| Compound | Space group | Case | Method | Remark | Result |
|---|---|---|---|---|---|
| Pt2Mo-type MoNi2 | - | - | DFT (r2SCAN) | without LO-TO splitting | highest zone-center phonon frequency 259 cm⁻¹ |
| Ta2NbPd | P4/mmm, #123 | - | r2SCAN+SOC | - | density of states within about 0.2 eV of the Fermi level 0.908 states/eV per atom; mean Fermi velocity 3.601 10⁵ m/s |
| HfIrCu2 | P4/mmm, #123 | - | hybrid DFT (HSE06) | - | density of states within about 0.2 eV of the Fermi level 0.592 states/eV per atom; mean Fermi velocity 4.285 10⁵ m/s |
| CaPtWO6 | P312 | on the lattice of SrPtWO6 | hybrid DFT (HSE06) | without LO-TO splitting | highest zone-center phonon frequency 769 cm⁻¹ |
| CdAg2VS4 | I-4 | - | DFT (PBEsol) | - | density of states within about 0.2 eV of the Fermi level 0.351 states/eV per atom; spin polarisation near the Fermi level 99.12 %; largest spin moment on one atom 0.919 μB |
| Mg4N2BrI | R-3m, #166 | - | DFT-LDA | - | volume 16.1 Å³ per atom |
| Hg3ZnSe3Te | Pm, #6 | - | DFT (r2SCAN) | - | volume 29.2 Å³ per atom |
| NbMoAgAl5 | Pmm2, #25 | - | WC | - | density of states within about 0.2 eV of the Fermi level 0.344 states/eV per atom |
| MgRhNi2C | P4/mmm, #123 | in the MgCoNi2C lattice | SCAN | - | density of states within about 0.2 eV of the Fermi level 0.365 states/eV per atom; largest spin moment on one atom 0.000 μB |
| TlGaF4 | P4/mmm | on the lattice of CsGaF4 | hybrid DFT (HSE06) | - | mean distance from the Tl site to its 8 nearest neighbours 3.108 Å |
| Ti4IrAu | P4/mmm, #123 | - | DFT (PBEsol) | - | volume 15.8 Å³ per atom |
| In3GaAs3Sb | Pm, #6 | - | DFT (PBEsol) | - | formation energy -0.15 eV per atom |
| Rb2H2SSe | Pm | - | SevenNet-l3i5 (machine-learned potential) | without LO-TO splitting | highest zone-center phonon frequency 2798 cm⁻¹ |
| LaCuAlGa2 | Fmm2, #42 | - | DFT (r2SCAN) | - | density of states within about 0.4 eV of the Fermi level 0.310 states/eV per atom; highest zone-centre vibration of the computed cell 313.7 cm⁻¹; energy of mixing from LaCuGa3 and LaCuAl3 in the I4mm structure 26.14 meV/atom |
| VNbW2C2 | Pm, #6 | - | SevenNet-0 (machine-learned potential) | - | bulk modulus 221 GPa |
| NaLuO2 | P6_3/mmc, #194 | - | hybrid DFT (HSE06) | - | calculated band gap 5.29 eV |
| CuCN2 | Cmcm, #63 | - | PBEsol+DMFT | - | largest lasting moment of a d shell in the paramagnet 0.045 μB; largest instantaneous moment of a d shell 0.508 μB; mass enhancement of the quasiparticles 1.032 |
| Na2SrPbBr6 | R3 | - | DFT (r2SCAN) | - | lowest optical phonon at the zone centre (negative if imaginary) 44.22 cm⁻¹; mean electronic relative permittivity 3.221; long-wavelength refractive index (mean over directions) 1.795; birefringence (extraordinary less ordinary index) -0.008 |
| Hf2Ta3Pt | R-3m, #166 | in the Hf2V3Pt lattice | DFT-LDA | - | calculated band gap 0.00 eV |
| NbTiWSi6 | P2 | - | hybrid DFT (HSE06) | - | density of states within about 0.2 eV of the Fermi level 0.270 states/eV per atom |
| LiBS2 | I-42d, #122 | - | DFT (PBEsol) | - | lowest optical phonon at the zone centre (negative if imaginary) 153.0 cm⁻¹; mean electronic relative permittivity 5.583; long-wavelength refractive index (mean over directions) 2.363; birefringence (extraordinary less ordinary index) 0.007 |
| MoAg3 | Pmmm, #47 | - | EAM (force field) | doubtful: it relaxed to a cell whose proportions differ from the given one's by over 8% | shear modulus (Hill average) 32.02 GPa; Young's modulus (Hill average) 87.55 GPa; Poisson's ratio (Hill average) 0.367; longitudinal speed of sound in a polycrystal 3.890 km/s; transverse speed of sound in a polycrystal 1.782 km/s; elastic Debye temperature 231.3 K |
| MnRh2Al3 | P4/mmm, #123 | (001) in-plane biaxial strain of -0.75% | HISS | - | volume 13.6 Å³ per atom |
| La2Ru2GeSi | P4mm, #99 | - | DFT (r2SCAN) | - | density of states within about 0.2 eV of the Fermi level 0.723 states/eV per atom; Drude plasma energy (mean over directions) 3.371 eV; Drude plasma energy (in the basal plane) 3.165 eV; Drude plasma energy (along c) 3.750 eV; resistivity times mean free path, ρλ (mean over directions) 15.50 10⁻¹⁶ Ω m²; resistivity times mean free path, ρλ (in the basal plane) 17.36 10⁻¹⁶ Ω m² |